DD-r2SCAN gives titanium in an interstitial position in m-hafnium dioxide (net spin 0 μB at charge +4 and 1 μB at charge +3) a mass-weighted displacement ΔQ between the charge states (+4/+3) of 3.79 amu^½ Å and a largest displacement of an atom between the charge states (+4/+3) of 0.30 Å.